Calculated properties

| formula | symmetry | case | functional | remark | result |
|---|---|---|---|---|---|
| bixbyite In2O3 | Ia-3 | interstitial O, net spin 1 μB at charge +1 and 0 μB at charge 0 | DD-r²SCAN | such barriers missed their lab check, and real ones can be far lower | classical electron capture barrier at charge +1 from the configuration coordinate diagram 0.03 eV; Marcus-theory energy barrier to electron capture, initial charge +1 0.07 eV |
| alpha-quartz SiO$_{2}$ | P3$_{2}$21 | Os incorporated on the Si sublattice ($\mathrm{Os_{Si}}$), total spin moment of 2 μB in the -2 charge state and 3 μB in the -3 charge state | HSE | a lower electronic state was found; an unsure charge correction; such barriers missed their lab check, and real ones can be far lower | classical electron capture barrier at charge -2 from the configuration coordinate diagram 0.15 eV; Marcus-theory energy barrier to electron capture, initial charge -2 0.14 eV |